Ba₂GaAl₄Si₃ (P4̄m2, No. 115), neutral Ga antisite on the Si site (4-fold site), supercell of 40 atoms; r2SCAN+SOC (remark: doubtful); density of states N(E) averaged over approximately EF ± 0.4 eV 0.295 states/eV per atom
La₂Ru₂Zn (Immm, No. 71); r2SCAN meta-GGA; volume 21.4 Å3/atom
Fe₄Rh₅Zn(110) (P4/mmm, No. 123), 4.2-Å-thick slab; HSEsol; density of states N(E) averaged over approximately EF ± 0.2 eV 0.338 states/eV per atom; near-EF spin polarization -24.65 %; max. atomic spin moment ms 3.677 μ_B
Mg₄Y₃Cu₂(100) (C2/m, No. 12), 7.7-Å-thick slab; HSE06 hybrid DFT; theoretical bandgap energy 0.00 eV
AuIn(001) (Cmcm, No. 63), 12.8-Å-thick slab; r2SCAN meta-GGA (remark: doubtful); density of states N(E) averaged over approximately EF ± 0.2 eV 0.361 states/eV per atom
NiAs-type TiSe (P63/mmc); r2SCAN meta-GGA; cell length a 3.427 Å; c 6.746 Å; vs measured: a = 3.572, c = 6.205 Å (NiAs type)
MgAgPdAl₂ (P1̄, No. 2); SOGGA; density of states N(E) averaged over approximately EF ± 0.4 eV 0.272 states/eV per atom; alloy formation enthalpy from the C2/m parent compounds MgAg₂Al₂ and MgPd₂Al₂ -19.31 meV per atom
In₅AlN₆ (P3m1, No. 156), neutral In vacancy (site 4 of 5), pure-element reservoirs, 36-atom supercell; r2SCAN meta-GGA; formation enthalpy 6.41 eV
Zr5FePt2 (Pbam), (100) surface, 10.7 Å film; DFT-LDA; density of states N(E) averaged over approximately EF ± 0.2 eV 0.839 states/eV per atom
Pd4In3Al (P4/mmm); HSE12; density of states N(E) averaged over approximately EF ± 0.2 eV 0.249 states/eV per atom
FeAg₂CuO₄ (P2/m, No. 10), neutral Ag antisite on the Cu site, supercell of 32 atoms; DFT (PBEsol) (remark: doubtful: the moment doesn't fit the electron count, so bands are partly filled on this k-mesh); density of states N(E) averaged over approximately EF ± 0.4 eV 0.484 states/eV per atom; near-EF spin polarization -42.14 %; total magnetization of the cell 4.77 μ_B; max. atomic spin moment ms 1.389 μ_B
BaRh₂B₂(101) (I4/mmm, No. 139), 11.0-Å-thick slab; rMS-RPBEl; density of states N(E) averaged over approximately EF ± 0.2 eV 0.453 states/eV per atom